When Sr8Mo8O23 (space group I4/mmm) (element: Mo) is calculated with r2SCAN, with a core hole, the mean Mo 3d5/2 core-level binding energy from core-hole calculations is 228.89 eV and the ΔEB of Mo 3d5/2 (max − min over sites) is 0.81 eV.